Calculated properties

HSE06 on r2SCAN geometries gives an O atom (bonded to 1 In and 3 Zn; 3.04 Å from the defect) at an O vacancy holding one H (charge +1; as H on metal; the missing O was bonded to 1 Ga and 3 Zn; nearest metals Zn at 1.8 Å, Zn at 1.9 Å, Zn at 2.6 Å, Ga at 3.0 Å and In at 3.4 Å) in amorphous InGaZnO4 (remark: such values missed their lab check; a learned potential made the glass) a C_Q(¹⁷O) of -2.15 MHz.